DFT results

MACE-MPA-0 (machine-learned potential) gives Y2ZrP3 in P-3m1 (remark: without LO-TO splitting) a top zone-centre optical mode of 327 cm^-1. rVV10 gives C2H6Cd in No. 14 (remark: without LO-TO splitting) a top zone-centre optical mode of 3055 cm^-1. PET-MAD-S 1.6 (machine-learned potential) predicts that U2Nb in No. 191 (remark: without LO-TO splitting) has a top zone-centre optical mode of 151 cm^-1. SevenNet-0 (machine-learned potential) gives Li3MgMo2Pd18 in No. 107 (remark: without LO-TO splitting) a top zone-centre optical mode of 306 cm^-1. PBEsol gives MgAs2O6 in No. 113 (remark: without LO-TO splitting) a top zone-centre optical mode of 885 cm^-1. MACE-MPA-0 (machine-learned potential) gives Ga4B3As7 in No. 146 (remark: without LO-TO splitting) a top zone-centre optical mode of 382 cm^-1. SevenNet-l3i5 (machine-learned potential) gives Y2SbO2 in No. 139 (remark: without LO-TO splitting) a top zone-centre optical mode of 506 cm^-1. SevenNet-l3i5 (machine-learned potential) gives Ag2AuIn4 in No. 12 (remark: doubtful: it relaxed to a cell whose proportions differ from the given one's by over 8%; without LO-TO splitting) a top zone-centre optical mode of 131 cm^-1. MACE-MPA-0 (machine-learned potential) gives YNi4GaAl2 in No. 166 (remark: without LO-TO splitting) a top zone-centre optical mode of 303 cm^-1. PET-OMat-S (machine-learned potential) gives Ba3CoV2O9 in No. 164 (remark: without LO-TO splitting) a top zone-centre optical mode of 728 cm^-1. PET-OMat-S (machine-learned potential) gives MnFeCo6 in No. 65 (remark: without LO-TO splitting) a top zone-centre optical mode of 292 cm^-1. PET-OMat-S (machine-learned potential) gives Ta4V2Ge5 in No. 72 (remark: without LO-TO splitting) a top zone-centre optical mode of 308 cm^-1.